Calculated properties

1. orthorhombic Rh$_5$Ta in Cmmm, orthorhombic, -0.5% biaxial strain in the (010) plane: r2SCAN+SOC density of states within about 0.2 eV of the Fermi level 0.750 states/eV per atom
2. rhombohedral GaZn$_3$Y$_4$ in R-3m, rhombohedral, +3.6% uniaxial strain along [1-100]: r²SCAN density of states within about 0.2 eV of the Fermi level 0.767 states/eV per atom, energy relative to the unstrained cell 8.793 meV/atom, uniaxial stress, positive in tension 3.507 GPa
3. Sc4CoAg3 in P4/mmm: r²SCAN density of states within about 0.2 eV of the Fermi level 0.670 states/eV per atom, spin polarisation near the Fermi level 4.58 %, largest spin moment on one atom 1.436 μB
4. orthorhombic Zr$_3$CdO in Cmcm, orthorhombic, on the lattice of MgZr3O: HSE06 density of states within about 0.2 eV of the Fermi level 0.444 states/eV per atom
5. monoclinic WSnSSe$_3$ in Pm, monoclinic: LAK density of states within about 0.2 eV of the Fermi level 0.233 states/eV per atom
6. orthorhombic Pb$_2$Au$_5$Ca in Immm, orthorhombic: HSE06 density of states within about 0.2 eV of the Fermi level 0.268 states/eV per atom
7. 2H-TaS$_2$ in P6$_3$/mmc, hexagonal, -1.2% uniaxial strain along [1-100]: HSEsol+SOC density of states within about 0.2 eV of the Fermi level 0.514 states/eV per atom
8. MnFe2PtNi2 in Pmmm: r²SCAN density of states within about 0.2 eV of the Fermi level 0.640 states/eV per atom, spin polarisation near the Fermi level -55.58 %, largest spin moment on one atom 3.586 μB